Computed values

Task: estimate the DFT-HSE06 result for substitutional indium on the silicon site (In_Si) (site 3 of 3) in orthorhombic Nb5Si3 (Fmmm, No. 69) (substitution level 1/12).
Answer: mean density of states in a window of roughly ±0.4 eV centred on EF 0.296 states/eV per atom

Q: What does TM give for a neutral molybdenum self-interstitial (Mo_i) in trigonal MoS2Se2Ta (P3m1, No. 156) (simulation box of 36 atoms) (remark: doubtful: the cells may differ in a second way, such as a distortion that only some of them made, so their differences needn't come from the stated change)?
A: The mean density of states in a window of roughly ±0.4 eV centred on EF is 0.418 states/eV per atom.

Q: What does DFT-PBEsol give for a neutral yttrium vacancy (V_Y) (next to 3 Si and 3 Te) in triclinic SbSi2Te3Y6 (P-1, No. 2) (simulation box of 36 atoms)?
A: The mean density of states in a window of roughly ±0.4 eV centred on EF is 0.311 states/eV per atom.

Q: What does MS1 give for BaSr2Ca3 (P4/mmm)?
A: The mean density of states in a window of roughly ±0.4 eV centred on EF is 1.394 states/eV per atom.

Q: What does r2SCAN-L give for tetragonal CrGaPt6 (P4/mmm, No. 123)?
A: The mean density of states in a window of roughly ±0.4 eV centred on EF is 0.929 states/eV per atom, the spin polarization near EF is 39.38 % and the largest local spin magnetic moment μ_spin is 3.002 μ_B.

Task: estimate the DFT-r2SCAN result for substitutional yttrium on the niobium site (Y_Nb) in A15 Nb3Te (substitution level 1/24).
Answer: mean density of states in a window of roughly ±0.4 eV centred on EF 0.491 states/eV per atom

Task: estimate the DFT-r2SCAN result for Co3AlSi5 (P-1).
Answer: mean density of states in a window of roughly ±0.4 eV centred on EF 0.453 states/eV per atom

Task: estimate the DFT (LDA) result for Pb substituting for Ir in Ba2LuIrO6 (Fm-3m) (1 in 4).
Answer: mean density of states in a window of roughly ±0.4 eV centred on EF 0.353 states/eV per atom, spin polarization near EF -29.35 %, total magnetic moment per cell 6.977 μ_B and largest local spin magnetic moment μ_spin 1.176 μ_B

Task: estimate the LAK result for substitutional chromium on the tungsten site (Cr_W) in cubic TiV4W (F-43m, No. 216) (substitution level 1/4).
Answer: mean density of states in a window of roughly ±0.4 eV centred on EF 1.474 states/eV per atom

Q: What does HSEsol give for orthorhombic BiHf4Ni4Sb3 (Fmm2, No. 42) (remark: doubtful: the average over energy may be far from the value at the Fermi level itself, and can even change the other way)?
A: The mean density of states in a window of roughly ±0.4 eV centred on EF is 0.440 states/eV per atom.

Task: estimate the DFT-r2SCAN result for cubic Cr5MgTe8 (F-43m, No. 216).
Answer: mean density of states in a window of roughly ±0.4 eV centred on EF 0.258 states/eV per atom, spin polarization near EF 88.81 % and largest local spin magnetic moment μ_spin 3.871 μ_B

Q: What does DFT-r2SCAN give for a neutral Zr vacancy (15-fold site) in Zr3Pd2Zn7 (C2/m) (36-atom cell)?
A: The mean density of states in a window of roughly ±0.4 eV centred on EF is 0.668 states/eV per atom.

Q: What does DFT-HSE06 give for substitutional phosphorus on the tellurium site (P_Te) (site 2 of 2) in monoclinic SnTe2Y3 (C2/c, No. 15) (substitution level 1/12)?
A: The mean density of states in a window of roughly ±0.4 eV centred on EF is 0.250 states/eV per atom.

Task: estimate the r2SCAN+rVV10 result for a neutral W vacancy in NbWCr2 (P4/mmm) (32-atom cell).
Answer: mean density of states in a window of roughly ±0.4 eV centred on EF 0.875 states/eV per atom

Q: What does DFT-PBEsol give for a neutral nitrogen vacancy (V_N) (site 3 of 3) in trigonal CNTi2 (P3m1, No. 156) (simulation box of 48 atoms)?
A: The mean density of states in a window of roughly ±0.4 eV centred on EF is 0.297 states/eV per atom.

Q: What does DFT-r2SCAN give for Co2AlSi (Fm-3m)?
A: The mean density of states in a window of roughly ±0.4 eV centred on EF is 0.281 states/eV per atom, the spin polarization near EF is 53.84 % and the largest local spin magnetic moment μ_spin is 0.736 μ_B.

Task: estimate the MGGAC result for substitutional yttrium on the zirconium site (Y_Zr) in rhombohedral Ga3ZnZr2 (R-3m, No. 166) (substitution level 1/8).
Answer: mean density of states in a window of roughly ±0.4 eV centred on EF 0.439 states/eV per atom

Task: estimate the DFT (LDA) result for substitutional zinc on the platinum site (Zn_Pt) (site 1 of 4) in tetragonal In2Pt9W (P4/mmm, No. 123) (5.56% Zn-doped).
Answer: mean density of states in a window of roughly ±0.4 eV centred on EF 0.528 states/eV per atom

Q: What does DFT-HSE06 give for Li substituting for Ga in ZrAuGa2 (P4/mmm) (1 in 16)?
A: The mean density of states in a window of roughly ±0.4 eV centred on EF is 0.345 states/eV per atom.

Q: What does DFT-r2SCAN give for substitutional arsenic on the selenium site (As_Se) (site 1 of 3) in trigonal HfSe3TeZr (P-3m1, No. 164) (substitution level 1/18)?
A: The mean density of states in a window of roughly ±0.4 eV centred on EF is 0.188 states/eV per atom.

Task: estimate the WC result for substitutional zinc on the platinum site (Zn_Pt) in orthorhombic Ge2Pt (Pnnm, No. 58) (substitution level 1/8).
Answer: mean density of states in a window of roughly ±0.4 eV centred on EF 0.317 states/eV per atom

Task: estimate the HSEsol result for Cl substituting for S in CsYbS2 (P63/mmc) (1 in 16).
Answer: mean density of states in a window of roughly ±0.4 eV centred on EF 0.605 states/eV per atom

Task: estimate the r2SCAN+rVV10 result for neutral antisite tin on the gold sublattice (Sn_Au) in tetragonal AuNiSn4 (P4/mmm, No. 123) (simulation box of 24 atoms).
Answer: mean density of states in a window of roughly ±0.4 eV centred on EF 0.448 states/eV per atom

Q: What does DFT-r2SCAN give for neutral antisite palladium on the selenium sublattice (Pd_Se) (next to 4 Ni) in tetragonal Ni5PdSe8 (I-4m2, No. 119) (simulation box of 28 atoms)?
A: The mean density of states in a window of roughly ±0.4 eV centred on EF is 0.525 states/eV per atom.

Q: What does DFT-r2SCAN give for monoclinic Cu2Hf5Pt2Zr3 (Cm, No. 8)?
A: The mean density of states in a window of roughly ±0.4 eV centred on EF is 0.636 states/eV per atom and the energy of mixing ΔE_mix (reference states: Hf4PtCu and Zr4PtCu, both in space group Cmmm) is 2.079 meV per atom.

Q: What does DFT-r2SCAN give for hexagonal BGe3Nb5 (P6_3/mcm, No. 193)?
A: The mean density of states in a window of roughly ±0.4 eV centred on EF is 0.460 states/eV per atom.

Task: estimate the optB88-vdW result for Sc substituting for Hf in HfTiAsP (P-6m2) (1 in 8).
Answer: mean density of states in a window of roughly ±0.4 eV centred on EF 0.382 states/eV per atom

Q: What does SOGGA give for V3Ni2 (Fmmm)?
A: The mean density of states in a window of roughly ±0.4 eV centred on EF is 0.939 states/eV per atom.

Task: estimate the DFT-r2SCAN result for trigonal PtRu2Sc3 (P-3m1, No. 164).
Answer: mean density of states in a window of roughly ±0.4 eV centred on EF 0.387 states/eV per atom

Task: estimate the DFT-HSE06 result for substitutional tungsten on the titanium site (W_Ti) in cubic PdSnTi6 (Pm-3, No. 200) (substitution level 1/24).
Answer: mean density of states in a window of roughly ±0.4 eV centred on EF 0.624 states/eV per atom

Q: What does DFT-r2SCAN give for Sn substituting for W (site 1 of 2) in Ta3W4N7 (P-6m2) (25% Sn)?
A: The mean density of states in a window of roughly ±0.4 eV centred on EF is 0.285 states/eV per atom.

Q: What does DFT-r2SCAN give for substitutional hafnium on the zirconium site (Hf_Zr) in monoclinic LaTe3Zr (C2/m, No. 12) (substitution level 1/6)?
A: The mean density of states in a window of roughly ±0.4 eV centred on EF is 0.515 states/eV per atom.